Calculated properties

| formula | space group | case | method | remark | result |
|---|---|---|---|---|---|
| Ca3Pt6Si2 | Im-3m | - | r²SCAN | - | convex hull distance ΔE_hull 71 meV per atom; cohesive energy (E_coh) 5.51 eV/atom; N(EF) 0.30 per eV per atom; unrenormalised electronic heat capacity coefficient 7.7 mJ/(mol K²); density ρ 10.84 g/cm^3 |
| zincblende indium arsenide | F-43m | neutral missing In atom, under indium-rich conditions | r2SCAN+rVV10 | ends as As on In's site beside a vacancy of As | E_form 3.2 eV |
| 51R-silicon carbide | - | n-type conduction | HSE06 + spin-orbit coupling | - | maximum S²σ/τ at room temperature 12 ×10¹⁰ W/(m K² s); maximum S²σ/τ at 600 K 34 ×10¹⁰ W/(m K² s); maximum S²σ/τ at 900 K 57 ×10¹⁰ W/(m K² s) |
| Rb2RhF8 | C2/m | - | r²SCAN | - | spin splitting between the conduction band edges 0.00 eV; effective valence band density of states (300 K) 2.5e+21 per cm³ |
| La2Ag2O2TeSe | P4mm | substitutional F on the O site, growth conditions most conducive to defect formation | r2SCAN with HSE06 band edges | - | defect formation energy with EF halfway between the VBM and CBM 0.58 eV |
| ordered Hf0.875Zr0.125O2 | P-1 | Zr-on-Hf antisite, 2i site at (0.33, 0.09, 0.97), under the growth conditions most favorable for the defect | r2SCAN with HSE06 band edges | - | defect formation energy of the 0 charge state for EF at the valence band edge 0.01 eV |
| LaAgTiO4 | P4/nmm | - | r2SCAN + spin-orbit coupling | - | a-axis electrical conductivity per relaxation time σ/τ of the undoped material at 900 K 0.00011 ×10¹⁸ per Ω m s; ratio of c-axis electrical conductivity to relaxation time at 900 K without doping 1.2e-05 ×10¹⁸ per Ω m s |
| cesium hexachlorocerate(IV) (Cs2CeCl6) | P-3m1 | - | r2SCAN + spin-orbit coupling | The undoped crystal's own electrons and holes change the coefficient by 10 μV/K or more up to 10¹⁹ per cm³ at 900 K, and the second set's often at heavier doping and lower temperature too. Those values, of which some even have their sign reversed, hang on the gap, and on giving electrons and holes the same relaxation time. r2SCAN usually makes a gap too narrow. HSE06 gives these bands a gap of 3.09 eV; The electrons are so heavy that they may hop rather than move in bands, which the calculation assumes | intrinsic c-axis thermopower at 900 K 1078 μV/K |
| cotunnite hafnium oxide | Pnma | substitutional vanadium on the Hf site | r2SCAN with HSE06 band edges | - | 0–0 transition energy for electron capture starting from charge state 0 2.64 eV; lattice reorganization energy λ (e⁻ capture, initial q = 0) 0.81 eV; mean energy of the phonons coupled to electron capture by a center of charge 0 69 meV; lower limit of the Huang-Rhys parameter for electron capture at q = 0 11.8; classical barrier height Eb for radiationless electron capture at defect charge 0 1.03 eV; photoluminescence peak energy for radiative recombination of a conduction-band electron with the defect in charge state 0 1.83 eV |
| YScFe4 | F-43m | - | r²SCAN | - | G 18.2 GPa; elastic modulus 51.6 GPa; AU 29 |
| CdThMo3O12 | P63/m | at 300 K | r²SCAN | - | percent 4-phonon contribution to τ⁻¹ of heat-carrying phonons 7; tunnelling contribution as a percentage of thermal conductivity 29 |
| Li3AgNp2Se6 | C2/m | - | r²SCAN | - | mean Bader charge on lithium atoms 0.91 e; mean Bader charge on silver atoms 0.41 e; mean Bader charge on neptunium atoms 1.91 e; mean Bader charge on selenium atoms -1.16 e |
| Ba3Au3P2 | Cmcm | - | r2SCAN+rVV10 | - | η of the EFG at P 0.09 |
| Si (111) (Fd-3m) grown on InSe (0001) (R3m) | - | - | r2SCAN+rVV10 | - | W_sep 0.77 J m-2; potential step due to the interface dipole -0.84 eV |
| RbOsV2O8 | P-1 | - | r²SCAN | - | electron effective mass m* 1.70 mₑ |
| ordered ZnSe0.5S0.5 | R3m | Se self-interstitial | r2SCAN with HSE06 band edges | - | (+/0) level relative to the valence band maximum 0.28 eV; (+/0) level's depth below the conduction band minimum 2.34 eV |
| Cu3AuZn6 | P21/m | Au-197 Mossbauer data | r²SCAN | - | Mössbauer quadrupole splitting of gold -0.35 mm/s; principal EFG component Vzz at the Au site -2.98 ×10²¹ V/m²; η of the EFG at Au 0.84 |
| Au2Al2Bi | I4/mmm | Au-197 Mossbauer data | r²SCAN | - | Mössbauer quadrupole splitting of gold -1.56 mm/s; principal EFG component Vzz at the Au site -14.7 ×10²¹ V/m²; η of the EFG at Au 0.00 |
| TaNi14Ga | P4/mmm | - | r2SCAN + spin-orbit coupling | - | orbital moment of Ta for a-axis magnetisation -0.004 Bohr magnetons |
| Hf6MnGe2 | P-62m | - | r²SCAN | - | spin-wave stiffness constant D 543 meV Å²; exchange constant A 3.2 pJ/m |
| Ca2Mn2Si2C | I4/mmm | - | r2SCAN + spin-orbit coupling | - | magnetocrystalline anisotropy energy per unit volume 0.010 MJ/m³; MCA energy 0.0038 meV per magnetic atom |
| F-43m BP(110) on Im-3 IrSb3(110) | - | - | r2SCAN+rVV10 with HSE06 band edges | - | valence band offset Ev(film) − Ev(substrate) -1.22 eV; conduction band offset Ec(film) − Ec(substrate) 0.03 eV |
| Y6OsCl10 | P-1 | - | r2SCAN+rVV10 | - | atomization energy per atom with SOC 4.94 eV/atom |
| WFe5Pt6 | Cmmm | - | r²SCAN | - | principal EFG component Vzz at the W site -2.08 ×10²¹ V/m²; η of the EFG at W 0.61 |
| zirconium trisulfide (ZrS3) | Cmcm | - | r2SCAN+rVV10 and r2SCAN | - | h⁺ polaron eff. mass 2.4 mₑ |
| Cu3GeO2(PO4)2 | P21/m | at 300 K | r²SCAN | - | lattice thermal conductivity κL 2.8 W m-1 K-1; isotope-pure lattice thermal conductivity (LTC) 2.8 W m-1 K-1; κ_lat (grain size 100 nm) 2.3 W m-1 K-1; thermal diffusivity due to phonons 1.1 mm²/s; heat-capacity-weighted anharmonic phonon linewidth as a percentage of frequency 2.2 |
| wolframite-type indium vanadate | P2/c | substitutional Si on the vanadium site, growth conditions most conducive to defect formation | r2SCAN with HSE06 band edges | - | defect formation energy with EF halfway between the VBM and CBM 1.90 eV |
| Sc2NiAuC | P4/mmm | - | r²SCAN | - | principal EFG component Vzz at the Au site -7.54 ×10²¹ V/m²; η of the EFG at Au 0.00; abs(CQ) for Au 99.8 MHz; highest NQR transition frequency for Au 49.9 MHz |
| 2H-copper aluminum oxide | P63/mmc | Cu-on-Al antisite, growth conditions most conducive to defect formation | r2SCAN with HSE06 band edges | - | defect formation energy with EF halfway between the VBM and CBM 0.14 eV |
| amorphous Zr34W24Cu23Si19 | - | - | r²SCAN | a learned potential made the glass; the density missed its lab check | Young's modulus E 119.399 GPa; mean coordination by solid-angle shells 12.037; mean bond length by solid-angle shells 2.881 Å |
| MgZn2-type ErRe2 | - | - | r²SCAN | - | chroma in the CIE L*a*b* colour space 5 |
| copper indium sulfide (CuInS2) | R3m | p-type transport | HSE06 + spin-orbit coupling | - | maximum S²σ/τ at room temperature 10 ×10¹⁰ W/(m K² s); maximum S²σ/τ at 600 K 27 ×10¹⁰ W/(m K² s); maximum S²σ/τ at 900 K 43 ×10¹⁰ W/(m K² s) |